First-principles data

When an O atom (neighbours Zn at 1.90 Å (which has 3 O), In at 2.08 Å (5 O), In at 2.12 Å (6 O); 2.55 Å from the defect) at interstitial H (charge 0; as H on metal; nearest metals Zn at 1.7 Å, Zn at 2.0 Å, Ga at 2.7 Å, Zn at 2.9 Å and In at 3.2 Å) in a-InGaZnO4 is calculated with HSE06 on r2SCAN geometries (remark: a learned potential made the glass; this form is never the stable one in HSE06), the s-projected atomic spin population (PAW sphere) is 0.003 electrons and the p-projected spin density integrated over the atomic PAW sphere is 0.092 electrons.

When a free-standing (111) slab, 1.11 nm thick, of Ir (iridium) [Fm-3m] (5 atomic planes, ordered array of 7.8 Cl adatoms per nm² on the upper surface, at 300 K, current flow in the [10-1] direction) is calculated with DFT (r2SCAN) (remark: not checked against measurements; the adsorbed atoms are so close that they probably repel and overlap; for the clean film: its moments are unsure), the fraction of the adsorbate-free film's ballistic conductance along the same lattice direction is 0.820.

We ran transition-state theory on r2SCAN+rVV10 on the reaction RuCpEt(CO)2 → Ru(C5H5)Et(CO)* + CO (RuCpEt(CO)2 = dicarbonyl(cyclopentadienyl)(ethyl)ruthenium) on hydroxylated monoclinic ZrO2(-111) with 4.5 bridging OH nm⁻² (1.33 nm² slab cell, gas phase at 10 Pa) (remark: this method missed its lab check on sticking probabilities; with estimated vibrations) and found that its log₁₀ of the Arrhenius prefactor for the surface reaction starting from the adsorbed state, in s⁻¹, at 250 °C is 13.5 and its log10[k(250 °C)/s⁻¹] for the adsorbed precursor state reacting is -4.9.

We ran r2SCAN+rVV10 on a Cl atom (bonded to 3 Cu of the surface) of reacted SiHCl3 (split into Cl2HSi (on Cu) and Cl (on Cu)) on bare Cu(111) (coverage 1.14 per nm²) (remark: other products may be lower) and found that its distance from Cl to the nearest surface Cu atom is 2.34 Å, its longest adsorbate–surface Cl–Cu bond is 2.39 Å and its height h above the top non-H atom of the adsorbate-free slab is 1.9 Å.